Q: What does GAM give for HfTiMn2Cu8Ga4 (I4/mmm)?
A: The density of states within about 0.4 eV of the Fermi level is 0.334 states/eV per atom, the spin polarisation near the Fermi level is 7.19 % and the largest spin moment on one atom is 3.887 μB.

Q: What does SCAN+rVV10 give for Co substituting for Ru in RuAl6 (Cmcm) (1 in 4)?
A: The density of states within about 0.4 eV of the Fermi level is 0.307 states/eV per atom.

Q: What does rMS-RPBEl give for the (001) surface of TiV5W6 (Immm) (19.5 Å film)?
A: The density of states within about 0.2 eV of the Fermi level is 0.984 states/eV per atom.

Task: estimate the DFT-HSE06 result for oxygen-site phosphorus (next to 1 Nb and 2 Sc) in monoclinic wolframite scandium orthoniobate (1-in-16 replacement) (remark: doubtful: it includes the strain energy of another functional's geometry).
Answer: substitution energy 7.97 eV

Q: What does HSE12s+SOC give for the L21 HfNi2Al(110) surface (film thickness 6.4 Å)?
A: The work function is 3.92 eV.

Task: estimate the HSEsol result for germanium-site gallium (site 2 of 3) in tetragonal Ca2Cu3AlGe4 (P-4m2, No. 115) (Ga doping level: 5%).
Answer: density of states within about 0.4 eV of the Fermi level 0.206 states/eV per atom

Task: estimate the HSE12s result for the tetragonal CoPd3(110) surface (P4/mmm, No. 123) (film thickness 7.6 Å).
Answer: computed band gap 0.00 eV

Q: What does PBEsol+DMFT give for a neutral Sn-on-Ti antisite in HfTiSnS6 (P3m1) (36-atom cell)?
A: The largest lasting moment of a d shell in the paramagnet is 0.065 μB and the largest instantaneous moment of a d shell is 1.413 μB.

Q: What does DFT-PBEsol give for the orthorhombic MoIr2(100) surface (Pnma, No. 62) (film thickness 4.8 Å)?
A: The surface energy is 3.15 J/m2.

Q: What does DFT-HSE06 give for barium-site cesium (site 1 of 2) in orthorhombic BaTiO3 (barium metatitanate) (C2221, No. 20) (1-in-6 replacement)?
A: The computed widest gap near the Fermi level is 1.505 eV, the computed gap between filled and empty levels is 1.436 eV, the net spin moment of the cell is 1 μB and the largest spin moment on one atom is 0.676 μB.
As measured, undoped BaTiO3 (P4mm) has a band gap of 3.25 eV.

Q: What does DFT-r2SCAN give for the orthorhombic Rh3CuZn2(010) surface (Cmmm, No. 65) (film thickness 18.9 Å)?
A: The surface energy is 1.86 J/m2.

Task: estimate the DFT-HSE06 result for chromium-site molybdenum in monoclinic La2Cr2C3 (C2/m, No. 12) (1-in-8 replacement) (remark: doubtful: it includes the strain energy of another functional's geometry).
Answer: substitution energy -0.88 eV

Task: estimate the DFT-PBEsol result for LiBa4B3N6 (Im-3m).
Answer: energy of formation -1.08 eV/atom

Task: estimate the optPBE-vdW result for the tetragonal CaTaGe(101) surface (P4/nmm, No. 129) (film thickness 7.2 Å).
Answer: computed band gap 0.00 eV

Q: What does DFT-HSE06 give for K2AcBiTe4 (P2/m)?
A: The volume is 39.5 Å³/atom.

Q: What does DFT-PBEsol give for a (001)-cut slab of Sr2NF (strontium nitride fluoride) (approximately 13 Å thick, with H on the outermost F sites)?
A: The ionization energy is 2.64 eV.

Q: What does r2SCAN+D3(BJ) give for an atomically thin sheet of monoclinic ordered GaSe0.75S0.25 (Cm, No. 8) (layer number N = 1) (remark: doubtful)?
A: The electron affinity is 3.64 eV.

Task: estimate the MN12-SX result for rock-salt gallium monophosphide (remark: doubtful: the k-mesh, or the interpolation on it, may be too coarse).
Answer: density of states within about 0.4 eV of the Fermi level 0.406 states/eV per atom

Task: estimate the DFT-HSE06 result for monoclinic Ga6AlCN6 (C2, No. 5) (dopant pair: middle) (remark: doubtful: the run may have ended in a false, metastable or unconverged electronic or spin state).
Answer: computed widest gap near the Fermi level 2.490 eV, net spin moment of the cell 0.222 μB and largest spin moment on one atom 0.129 μB

Task: estimate the DFT-r2SCAN result for the neutral zirconium self-interstitial in orthorhombic TlCuZrSe3 (Cmcm, No. 63) (36-atom simulation cell, with respect to the elemental phases).
Answer: defect formation energy 1.12 eV

Q: What does DFT-r2SCAN give for the rhombohedral YAgAl4Ge2(10-10) surface (R-3m, No. 166) (film thickness 4.9 Å)?
A: The mean distance to the nearest neighbour is 2.587 Å, the distance between the film's outermost nuclei is 4.153 Å and the shortest distance between two atoms is 2.460 Å.

Task: estimate the AM05 result for a neutral vacant chlorine site in tetragonal Cs2BrClF2 (I4mm, No. 107) (30-site supercell).
Answer: net spin moment of the cell 1 μB and largest spin moment on one atom 0.680 μB

Task: estimate the PBEsol+SOC result for magnesium-site aluminum in D019 Mg3Y (1-in-18 replacement).
Answer: density of states within about 0.4 eV of the Fermi level 0.731 states/eV per atom

Task: estimate the DFT-PBEsol result for the monoclinic Au3Ag7(100) surface (C2/m, No. 12) (film thickness 7.9 Å).
Answer: surface energy 1.22 J/m2

Q: What does HISS give for the tetragonal Ba2Fe2OSe2F2(100) surface (I4/mmm, No. 139) (film thickness 8.2 Å)?
A: The net moment is 0.86 μB/atom.

Q: What does mBEEF give for the orthorhombic Ru2Ni(001) surface (Cmcm, No. 63) (film thickness 10.5 Å)?
A: The density of states within about 0.2 eV of the Fermi level is 1.162 states/eV per atom.

Q: What does DFT-HSE06 give for the (11-20) surface of ScVB4 (P6/mmm) (4.5 Å film)?
A: The computed band gap is 0.00 eV.

Task: estimate the HISS result for orthorhombic Hf9BiSi5 (Amm2, No. 38) (dopant pair: middle).
Answer: density of states within about 0.4 eV of the Fermi level 0.408 states/eV per atom

Task: estimate the DFT-PBEsol result for cubic Cu3Si (tricopper silicide) (Pm-3m, No. 221).
Answer: density of states within about 0.2 eV of the Fermi level 0.281 states/eV per atom and mean Fermi velocity 9.933 10⁵ m/s

Q: What does DFT-HSE06 give for germanium-site aluminum in monoclinic GeSi5 (Pm, No. 6) (1-in-8 replacement) (remark: doubtful)?
A: The substitution energy is 0.87 eV.

Task: estimate the DFT-HSE06 result for a (110)-cut slab of GdCrO4 (gadolinium chromate(V)) (approximately 10 Å thick, with S on the outermost O sites).
Answer: density of states within about 0.2 eV of the Fermi level 0.171 states/eV per atom, spin polarisation near the Fermi level 100 % and largest spin moment on one atom 6.946 μB

Task: estimate the PET-OMat-S+D3(BJ) (machine-learned potential) result for monoclinic Ge3As2P (C2/m, No. 12) (remark: doubtful: it relaxed to a cell whose proportions differ from the given one's by over 8%).
Answer: volume 21.5 Å³/atom